Calculated properties

Q: What does ωB97M-V//ωB97X-D3(BJ) give for gaseous ZrCp(NH2)2⁺ (cation of: diamido(cyclopentadienyl)zirconium)?
A: The spin multiplicity of the lowest electronic state is 1.

Task: estimate the PBE0-D3(BJ)//ωB97X-D3(BJ) result for gaseous SiH2I (name: iodosilyl radical).
Answer: adiabatic ionization energy 7.73 eV

Q: What does DD-RSH-CAM give for a substitutional W impurity at the B site in zinc-blende boron phosphide?
A: The nearest-neighbour W–P distance, charge state +1 is 2.23 angstrom, the magnitude of the W displacement from its lattice site for defect charge +1 is 0.16 angstrom, the nearest-neighbour W–P distance, charge state 0 is 2.21 angstrom and the magnitude of the W displacement from its lattice site for defect charge 0 is 0.09 angstrom.

Task: estimate the HSE06 on r²SCAN+rVV10 geometries result for a 5-layer stack of WSe2 in AbA BcB CaC BcB CaC stacking (stacking notation starts at the bottom, capitals mark anions) (remark: not checked against measurements).
Answer: vacuum-aligned VBM at Γ (upper-side vacuum) -5.264 eV, layer 1 character of the valence-band maximum (bottom layer = 1) 3 %, layer 2 character of the valence-band maximum (bottom layer = 1) 22 %, layer 3 character of the valence-band maximum (bottom layer = 1) 41 %, layer 4 character of the valence-band maximum (bottom layer = 1) 27 % and layer 5 character of the valence-band maximum (bottom layer = 1) 6 %

Task: estimate the scalar-relativistic PBE0 result for a two-atom system of uncharged Sr and Lu in free space (head-on approach along the lowest potential curve found, at the stated c.m. energy) (remark: not checked against measurements).
Answer: distance of closest approach at 1 eV 2.521 angstrom, distance of closest approach at 3 eV 2.200 angstrom, distance of closest approach at 10 eV 1.820 angstrom, distance of closest approach at 30 eV 1.505 angstrom, distance of closest approach at 100 eV 1.188 angstrom and distance of closest approach at 300 eV 0.931 angstrom

Task: estimate the harmonic transition-state theory on optB88-vdW//rev-vdW-DF2 result for the dissociation of adsorbed CHCHCH into adsorbed C2H2 and CH on the Si-terminated (112) surface of tetragonal MoSi2 (remark: the same calculation in rev-vdW-DF2 missed its lab check on barriers; the surface itself rearranges).
Answer: log10 of the forward rate constant in s⁻¹ at 200 °C 1.0, log10 of the forward rate constant in s⁻¹ at 300 °C 3.1, log10 of the forward rate constant in s⁻¹ at 400 °C 4.6 and log10 kb (s⁻¹ per site, unit coverages) at 300 °C 1.5

Q: What does ωB97M-V/C-PCM//B3LYP-D4 with no outer waters give for ligand exchange between [TeOF4(OH)]⁻ and HF yielding [TeOF5]⁻ and H2O in aqueous solution (remark: not checked against measurements, and ωB97M-V/SMD's mean absolute error on binding constants is 8.1 log units)?
A: The base-10 logarithm of the equilibrium constant at 25 °C is 1.5.

Q: What does HSE06-D3(BJ)//r²SCAN+rVV10 give for the etch step (*O)SiF3 + H2O(g) → *OH + SiF3(OH)(g) (H2O breaking the last Si-O back bond; once the site has reacted with 1 HF) on a-SiO2 (4.1 F/nm²) (Si site, reactant r(Si-F) = 1.56, 1.57, 1.57 Å and r(Si-O) = 1.61 Å, rupture of the 1.61 Å bond, A_cell = 1.45 nm²) (remark: one edge is a state of the slab's back; one patch of a glass that a learned potential made; one site of one small amorphous model; the surface is metastable, as it has a lower form)?
A: The lowest unoccupied eigenvalue of the reacted slab, referenced to the vacuum level, with no gas-phase products present is -1.80 eV.

Task: estimate the r²SCAN-D4//ωB97X-D3(BJ) result for the gas-phase dissociative electron attachment e⁻ + PdCl2(PMe3) → PdCl(PMe3)⁻ + Cl (remark: not checked against measurements).
Answer: reaction threshold energy from thermochemistry at 0 K 1.21 eV

Q: What does r²SCAN+rVV10 give for AlMe2Cl adsorbed on bare β-Ga2O3(010) (intact molecule, surface coverage 0.73 nm^-2) (remark: the surface is metastable, as it has a lower form; at best metastable, as a reacted form is lower in r2SCAN+rVV10)?
A: The surface distortion energy is 1.86 eV, the adsorbate strain energy (distortion/interaction analysis) is 3.33 eV, the interaction energy (E_int) of the distorted fragments, adsorbate and surface is -8.34 eV and the nonlocal vdW term of the adsorption energy is -0.44 eV.

Q: What does DFT-r2SCAN give for an In atom (neighbours O at 2.03, 2.12, 2.14, 2.16, 2.26 and 2.59 Å; nearest metal Ga at 3.24 Å; 2.59 Å from the defect) at interstitial H (charge +1; as a hydroxyl; nearest metals In at 2.5 Å, Ga at 2.5 Å, In at 2.6 Å, Ga at 3.0 Å and Ga at 3.0 Å) in amorphous In-Ga-Zn-O (In:Ga:Zn = 1:2:1) (remark: such values missed their lab check, which had only other elements; a learned potential made the glass; includes a lasting rearrangement of the glass)?
A: The ¹¹⁵In quadrupole coupling C_Q (eQV_zz/h) is -276 MHz and the EFG tensor asymmetry is 0.55.

Task: estimate the DFT-r2SCAN result for Cl substituting for Al at the metastable form of the coincidence interface of Al3Sc(111) with N-terminated wurtzite AlN(000-1) (1.16 nm² of interface per solute atom, surface cell ratio 4:13, relative rotation 13.9°, residual AlN strain 3.2% / 3.2%) (remark: this method missed its lab check; an idealized interface, with no sites tried inside the AlN; the clean interface may be only metastable; the fracture surfaces are metastable; the conductor would break within itself first).
Answer: Rice-Wang change in work of separation per solute atom, solute on the Al3Sc fracture surface (negative if embrittling) -2.29 eV and ΔW_sep/A, solute on the Al3Sc fracture surface -0.32 J m-2